half-Heusler BiCoHf, Ru_Co defect, substituted fraction x = 1/8 / AM05 (remark: doubtful) / M_tot per cell 0.000 μB / highest spin magnetic moment among all atomic sites 0.000 μB
MgNa2Sn (space group P6_3/mmc), neutral V_Mg defect, (0001)-oriented, in-plane biaxial strain of +1.5%, supercell size 32 atoms / revPBE (remark: doubtful) / M_tot per cell 0.017 μB
FeNiSb (space group R3m), neutral V_Sb defect, 24-atom simulation cell / AM05+U (remark: doubtful: the moment doesn't fit the electron count, so bands are partly filled on this k-mesh) / M_tot per cell 0.529 μB / highest spin magnetic moment among all atomic sites 3.486 μB
aktashite (As4Cu6Hg3S12), neutral V_As defect (site 2 of 2), 25-atom simulation cell / DFT-r2SCAN (remark: doubtful) / M_tot per cell 0.232 μB / highest spin magnetic moment among all atomic sites 0.021 μB
BN (space group P-6m2), C_N defect (site 1 of 2), x_C = 12.5% / DFT-r2SCAN / M_tot per cell 1 μB / highest spin magnetic moment among all atomic sites 0.191 μB
LuAl3O6 (space group R3), neutral Al vacancy (site 1 of 3), 40-atom cell / DFT-PBE / M_tot per cell 3.001 μB / highest spin magnetic moment among all atomic sites 0.386 μB
C, N_C defect in a sheet, substituted fraction x = 1/32 / DFT-r2SCAN (remark: doubtful: the moment doesn't fit the electron count, so bands are partly filled on this k-mesh) / M_tot per cell 0.556 μB / highest spin magnetic moment among all atomic sites 0.056 μB
In2Ge2O7 (space group Fd-3m), neutral In vacancy, 44-atom cell / r2SCAN+rVV10 (remark: doubtful) / M_tot per cell 3.002 μB / highest spin magnetic moment among all atomic sites 0.285 μB
HfSnS4 (space group P-3m1), In substituting for Sn, 1 in 4 / PBE+D3(BJ) (remark: doubtful: the moment doesn't fit the electron count, so bands are partly filled on this k-mesh) / M_tot per cell 0.562 μB / highest spin magnetic moment among all atomic sites 0.070 μB
fluorite F2Sr (space group Fm-3m), neutral V_F defect, 24-atom simulation cell / DFT (LDA) / M_tot per cell 1 μB / highest spin magnetic moment among all atomic sites 0.041 μB
GeO8Ti3 (space group P2/m), neutral V_O defect (site 4 of 4), 48-atom simulation cell / DFT-r2SCAN / M_tot per cell 0.000 μB / highest spin magnetic moment among all atomic sites 0.254 μB
N2SeTh2 (space group I4/mmm), Br_Se defect, substituted fraction x = 1/5 / DFT-PBEsol (remark: doubtful) / M_tot per cell 0.130 μB / highest spin magnetic moment among all atomic sites 0.003 μB